Calculated properties

crystal	system	theory	remark	net Mo growth per cycle (400 °C) [atoms/nm²]
thermal ALD of Mo on Mo(110) from MoCl5, then H2	doses: 10 Pa for 2 s then 100 Pa for 10 s, with 5 s purges	a mean-field microkinetic model on RPBE//rev-vdW-DF2 (worse than guessing on published processes)	this model missed its lab check; self-limited growth	0.17